Computed values

monoclinic Tl5SbSe4 (C2/m) was studied in r2SCAN+rVV10, where its average Bader charge of Tl equals 0.45 e, its average Bader charge of Sb equals 1.04 e and its average Bader charge of Se equals -0.82 e.
orthorhombic MnCo5Ga6 (Immm) was studied in DFT (r2SCAN), where its principal EFG component Vzz at the Mn site equals -0.60 ×10²¹ V/m², its ηQ(Mn) equals 0.64, its magnitude of the Mn quadrupole coupling constant equals 4.76 MHz and its highest-frequency Mn NQR line equals 1.34 MHz.
Within DFT (r2SCAN), cubic SrYMgIn (F-43m) is found to have an Im ε_inter at ħω = 3 eV of 9.3 and an Im ε_inter at ħω = 5 eV of 3.9.
Within DFT (r2SCAN), monoclinic K2Os3VO12 (Cm) is found to have a formation enthalpy of -1.56 eV/atom.
Within DFT (r2SCAN), orthorhombic Y4CoCu3 (Pmm2) (remark: metallic, and in good metals electrons carry most of the heat) is found to have a B/G of 3.12, a longitudinal speed of sound of 4.07 km s⁻¹, a vt of 1.93 km s⁻¹, a mean acoustic wave velocity of 2.17 km s⁻¹, a Debye temperature (ΘD) of 234 K and a minimum lattice contribution to the thermal conductivity of 0.58 W/(m·K).
ScPtZn4 (P6/mmm) was studied in DFT (r2SCAN), where its abs. cross section per particle volume (small sphere in water, 400–700 nm) equals 21 μm²/μm³ and its abs. cross section per particle volume (small sphere in water, 700–1350 nm) equals 4.7 μm²/μm³.
Within DFT (r2SCAN), ScMgPd4Ga2 (P4/mmm) is found to have a lightness (L*) of 71, a CIELAB a* (+ red, − green) of 1, a b* coordinate in CIELAB colour space of 4 and a CIELAB chroma C* of 4.
tetragonal YSc3Ir4 (P4/mmm) was studied in DFT (r2SCAN), where its ⟨V_Bader⟩(Y) equals 12.8 Å3, its ⟨V_Bader⟩(Sc) equals 9.7 Å3 and its ⟨V_Bader⟩(Ir) equals 24.4 Å3.
Within r2SCAN+rVV10, monoclinic Sn4Bi (P21/c) is found to have a DOS at the Fermi level (SOC included) of 0.49 per eV per atom.
hexagonal Cr4ZnAlC2 (P-6m2) was studied in DFT (r2SCAN), where its ⟨V_Bader⟩(Cr) equals 10.6 Å3, its ⟨V_Bader⟩(Zn) equals 15.6 Å3, its ⟨V_Bader⟩(Al) equals 13.4 Å3 and its ⟨V_Bader⟩(C) equals 9.5 Å3.
triclinic Mg5Zr (P-1) was studied in DFT (r2SCAN), where its DOS(EF) equals 0.60 per eV per atom.
tetragonal YSc2In9 (P4/mmm) was studied in DFT (r2SCAN), where its average interband ε₂ between 800 and 2500 nm equals 36.
Within r2SCAN+rVV10, hexagonal Te2Se (P63/mmc) is found to have a ρλ product along the least favorable axis of 195 ×10⁻¹⁶ Ω m².
Within hybrid DFT (HSE06), monoclinic Li4Ca3Sn2N6 (C2/m) is found to have a computed minimum direct band gap of 2.46 eV, a computed band gap with SOC of 2.47 eV and a computed Eg^dir (with SOC) of 2.47 eV.
orthorhombic YCoAl2 (Cmcm) was studied in DFT (r2SCAN), where its average Bader charge of Y equals 1.59 e, its average Bader charge of Co equals -3.31 e and its average Bader charge of Al equals 0.86 e.
orthorhombic Cr2ZrSbO8 (Cmmm) was studied in r2SCAN+U (remark: metallic, and in good metals electrons carry most of the heat), where its B/G equals 2.07, its longitudinal speed of sound equals 8.00 km s⁻¹, its vt equals 4.34 km s⁻¹, its mean acoustic wave velocity equals 4.84 km s⁻¹, its Debye temperature (ΘD) equals 648 K and its minimum lattice contribution to the thermal conductivity equals 1.9 W/(m·K).
hexagonal SmPdAs (P63mc) was studied in DFT (r2SCAN), where its Im ε_inter at ħω = 0.5 eV equals 12, its Im ε_inter at ħω = 0.75 eV equals 3.0, its Im ε_inter at ħω = 1 eV equals 2.0, its Im ε_inter at ħω = 1.25 eV equals 3.6, its Im ε_inter at ħω = 1.5 eV equals 29 and its Im ε_inter at ħω = 2 eV equals 21.
pyrite-type rhodium(IV) oxide was studied in DFT (r2SCAN), where its elastic constant C11 equals 467 GPa, its elastic constant C12 equals 195 GPa and its elastic constant C44 equals 159 GPa.
orthorhombic Ti4Zn3Al (Pmmm) was studied in DFT (r2SCAN), where its elastic constant C11 equals 160 GPa, its elastic constant C12 equals 94.6 GPa, its elastic constant C13 equals 94.0 GPa, its elastic constant C22 equals 167 GPa, its elastic constant C23 equals 81.6 GPa and its elastic constant C33 equals 168 GPa.
Within DFT (r2SCAN), tetragonal Rh2ZnIn (P4/mmm) is found to have an abs. cross section per particle volume (small sphere in water, 400–700 nm) of 18 μm²/μm³ and an abs. cross section per particle volume (small sphere in water, 700–1350 nm) of 7.0 μm²/μm³.
tetragonal Ti3NbNi12 (P4/mmm) was studied in DFT (r2SCAN), where its Ti 3d PDOS at EF (states/eV/Ti atom) equals 0.80, its Nb 4d PDOS at EF (states/eV/Nb atom) equals 2.59 and its Ni 3d PDOS at EF (states/eV/Ni atom) equals 0.34.
TaMo5 (Cmmm) was studied in DFT (r2SCAN), where its average Bader charge of Ta equals 0.60 e and its average Bader charge of Mo equals -0.12 e.
Within r2SCAN+U, Ni2FeNbO6 (R3) is found to have a computed minimum direct band gap of 2.55 eV.
orthorhombic Sc3Bi2Sb (Immm) was studied in r2SCAN+rVV10, where its formation enthalpy equals -0.95 eV/atom.
triclinic C2H5KN3O4PS (P-1) was studied in r2SCAN+rVV10, where its number of electrons in occupied 2p states per O atom equals 4.9, its DOS-weighted average of E − E_VBM over occupied O 2p states equals -3.50 eV, its number of electrons in occupied 2p states per N atom equals 4.0, its DOS-weighted average of E − E_VBM over occupied N 2p states equals -5.71 eV, its number of electrons in occupied 1s states per H atom equals 0.4 and its DOS-weighted average of E − E_VBM over occupied H 1s states equals -7.71 eV.
CoPtIrO6 (P-31c) was studied in r2SCAN+U, where its magnitude of the O quadrupole coupling constant equals 5.96 MHz and its highest-frequency O NQR line equals 1.73 MHz.
Within DFT (r2SCAN), orthorhombic SrAgAsO4 (Cmcm) is found to have a bulk elastic modulus of 86 GPa.
Within r2SCAN+U shifted to the HSE06 gap, orthorhombic RbCdVF6 (Imma) is found to have a threshold energy for direct absorption of 1 per micrometer of 4.65 eV, a computed energy difference ΔE (absorption onset minus band gap) of 1.03 eV, a threshold energy for direct absorption of 10 per micrometer of 7.35 eV, an absorption coefficient at 589 nm from direct transitions of 0.00 per μm and an ideal solar cell efficiency η (thickness L = 0.5 μm, direct absorption) of 0.0 %.
RbMnVCl6 (C2) was studied in hybrid DFT (HSE06), where its computed minimum direct band gap equals 2.69 eV.
Within DFT (r2SCAN), monoclinic Ca6P2NS (P21/c) is found to have a DOS(EF) of 0.16 per eV per atom.
Li2Ba2BiP (P-6m2) was studied in r2SCAN+rVV10, where its electron mass m* in the basal (ab) plane equals 0.34 mₑ and its electron m* (∥ c) equals 0.80 mₑ.
Cs2Mn3PuF12 (C2/m) was studied in r2SCAN+U, where its Mn 3d PDOS at EF (states/eV/Mn atom) equals 0.38, its Pu 6d PDOS at EF (states/eV/Pu atom) equals 0.002, its Pu 5f PDOS at EF (states/eV/Pu atom) equals 4.88 and its F 2p PDOS at EF (states/eV/F atom) equals 0.060.